{"formula": "reaction Ni(CO)* → Ni* + CO* on Ni/Si-terminated NiSi(010) (axes b < a < c)", "xc": "RPBE//rev-vdW-DF2", "remark": "the surface itself rearranges; no saddle was found on the path; the top lies below the separated reactants or products", "activation energy along the proposed path, from the adsorbed reactant [eV]": 0.38}